DFT results

Ti₁₀PtSb₅ [#97], neutral point defect Ti_Sb (next to 2 Pt and 8 Ti), 32 atoms per supercell | r2SCAN meta-GGA | density of states within about 0.4 eV of the Fermi level: 0.871 states/eV per atom
LaLuNi2Sn [Cmmm] | HSE12 | density of states within about 0.4 eV of the Fermi level: 0.356 states/eV per atom
Mg₃YSc₃ [#176] | r2SCAN+D3(BJ)-ATM | density of states within about 0.4 eV of the Fermi level: 1.293 states/eV per atom
Fe₅Co₃B₈ [#6], neutral point defect v_B (site 3 of 8), 32 atoms per supercell | HSE03 | density of states within about 0.4 eV of the Fermi level: 0.293 states/eV per atom | spin polarisation near the Fermi level: -12.10 % | net spin moment of the cell: 27.55 μB | largest spin moment on one atom: 2.704 μB
HfTi₂C₂N [#107] | HISS | density of states within about 0.4 eV of the Fermi level: 0.179 states/eV per atom
Sc₃Cu₄Sn₂ [#157], point defect Zn_Cu (9-fold site), substituted fraction x = 1/12 | r2SCAN+rVV10 | density of states within about 0.4 eV of the Fermi level: 0.512 states/eV per atom
Y₃SeS₂ [#164], neutral point defect v_Y (next to 6 S), 24 atoms per supercell | r2SCAN+SOC | density of states within about 0.4 eV of the Fermi level: 0.399 states/eV per atom
Ta₂W₂S₃Se₅ [#156], neutral point defect v_S (site 2 of 3), 36 atoms per supercell | optB88-vdW | density of states within about 0.4 eV of the Fermi level: 0.381 states/eV per atom
Fe₂Ir₄GaAl [#123] | r2SCAN meta-GGA | density of states within about 0.4 eV of the Fermi level: 0.606 states/eV per atom | spin polarisation near the Fermi level: -57.69 % | largest spin moment on one atom: 3.432 μB
Lu5Ir2 [C2/c] | r2SCAN+SOC | density of states within about 0.4 eV of the Fermi level: 0.781 states/eV per atom
Y2GaSi2 [P4/mbm], neutral Y-on-Ga antisite, 30-atom cell | HSE06 hybrid DFT | density of states within about 0.4 eV of the Fermi level: 0.327 states/eV per atom
Sc₃Te₂S₂ [#2], point defect Br_S, substituted fraction x = 1/10 | HSE06 hybrid DFT | density of states within about 0.4 eV of the Fermi level: 0.290 states/eV per atom
ZrRhAl5 [P4/mmm], Zn substituting for Al (12-fold site), 2.5% Zn | HSE06 hybrid DFT | density of states within about 0.4 eV of the Fermi level: 0.238 states/eV per atom
HfB12 [Fm-3m], Ga substituting for B, 2.08% Ga | r2SCAN-L | density of states within about 0.4 eV of the Fermi level: 0.117 states/eV per atom
V₂W₅C₂N₅ [#156], point defect Mo_W (site 4 of 5), 20% Mo-doped | TASK | density of states within about 0.4 eV of the Fermi level: 0.310 states/eV per atom
Ti₃TaC₂ [#166], point defect Ge_C (next to 6 Ti), substituted fraction x = 1/8 | HSE06 hybrid DFT | density of states within about 0.4 eV of the Fermi level: 0.534 states/eV per atom
YZrSe₃ [#2], neutral point defect v_Zr, 30 atoms per supercell | r2SCAN meta-GGA | density of states within about 0.4 eV of the Fermi level: 0.267 states/eV per atom
Cs₂RbTiF₆ [#87], point defect Cl_F (6-fold site), substituted fraction x = 1/18 | r2SCAN meta-GGA (remark: doubtful: the run may have ended in a false, metastable or unconverged electronic or spin state) | density of states within about 0.4 eV of the Fermi level: 0.290 states/eV per atom | spin polarisation near the Fermi level: 99.99 %
VCr₂AlB₄ [#47], point defect W_V, substituted fraction x = 1/4 | HISS | density of states within about 0.4 eV of the Fermi level: 0.205 states/eV per atom
Hf₂Ni [#140] | r2SCAN+rVV10+SOC (remark: doubtful: the average over energy may be far from the value at the Fermi level itself, and can even change the other way) | density of states within about 0.4 eV of the Fermi level: 1.025 states/eV per atom
Mg12In3Ga [P4/mmm], Zn substituting for Mg (site 4 of 5), 1 in 48 | HSE06 hybrid DFT | density of states within about 0.4 eV of the Fermi level: 0.331 states/eV per atom
SnGe₃Si [#8], neutral point defect v_Si (site 2 of 2), 30 atoms per supercell | r2SCAN meta-GGA | density of states within about 0.4 eV of the Fermi level: 0.210 states/eV per atom
Fe₇Pt₃Ni₂ [#10], point defect W_Fe (site 4 of 5), substituted fraction x = 1/14 | DFT (PBEsol) | density of states within about 0.4 eV of the Fermi level: 0.951 states/eV per atom | spin polarisation near the Fermi level: -32.80 % | net spin moment of the cell: 37.03 μB | largest spin moment on one atom: 2.759 μB
CsCl-type MnPd | BEEF-vdW | density of states within about 0.4 eV of the Fermi level: 0.627 states/eV per atom | largest spin moment on one atom: 3.962 μB [expt.: MnPd (P4/mmm): ordered moment 4.4 μB (for Mn, neutron diffraction)]
TaNb₂WSe₈ [#25], neutral point defect Taᵢ, 24 atoms per supercell | vdW-DF-cx | density of states within about 0.4 eV of the Fermi level: 0.301 states/eV per atom
Ta₅Nb₂MoC₈ [#12], point defect Sc_Ta (site 1 of 4), substituted fraction x = 1/10 | HSE06 hybrid DFT | density of states within about 0.4 eV of the Fermi level: 0.266 states/eV per atom
Ta₃CrAl₂C₂ [#156], neutral point defect Al_Ta (site 3 of 3), 32 atoms per supercell | r2SCAN meta-GGA | density of states within about 0.4 eV of the Fermi level: 0.407 states/eV per atom
Nb3Au [Pm-3n], Zr substituting for Au, 12.5% Zr | MGGAC | density of states within about 0.4 eV of the Fermi level: 1.093 states/eV per atom
Nb₃VMo₂Al₂ [#5] | DFT (PBEsol) | density of states within about 0.4 eV of the Fermi level: 1.102 states/eV per atom | energy of mixing from V2MoAl and Nb2MoAl in the Ama2 structure: 14.54 meV/atom
Ta2W [C2/m], Mo substituting for W, 1 in 12 | r2SCAN+D3(BJ)-ATM+SOC | density of states within about 0.4 eV of the Fermi level: 0.940 states/eV per atom
La₂Pd₄Ge₃Si [#115], neutral point defect v_La, 30 atoms per supercell | HSE06 hybrid DFT | density of states within about 0.4 eV of the Fermi level: 0.402 states/eV per atom
T′-La₂CuO₄, point defect Mo_La, substituted fraction x = 1/10 | r2SCAN meta-GGA | density of states within about 0.4 eV of the Fermi level: 0.128 states/eV per atom | spin polarisation near the Fermi level: 9.76 % | net spin moment of the cell: 1.345 μB